{"compound": "wurtzite aluminium nitride", "system": "Mg_{Al}–V_{N} pair, charge -1, spin 1/2, about Cs symmetry, nucleus: Al with 4 N at 1.88 to 1.89 Å, 3.04 Å from the atom with the most spin", "method": "PBEsol on HSE06 geometries", "remark": "the sign means little, as η is near 1", "²⁷Al quadrupolar coupling constant [MHz]": -0.82}
{"compound": "α-aluminum(III) oxide", "space_group": "#167", "system": "Ta_{Al}, charge 0, spin 1, about C3 symmetry, nucleus: Al with 6 O at 1.81 to 1.99 Å, 3.25 Å from the atom with the most spin, mean of 3 alike", "method": "HSE", "²⁷Al quadrupolar coupling constant [MHz]": -3.58, "η_EFG": 0.86, "Voronoi atomic spin population ρ [electrons]": 0.006, "s-projected spin magnetization within the atom's PAW sphere [electrons]": 0.002, "p-orbital spin population in the atom's PAW sphere [electrons]": 0.002, "integrated d spin density inside the atomic PAW sphere [electrons]": 0.002}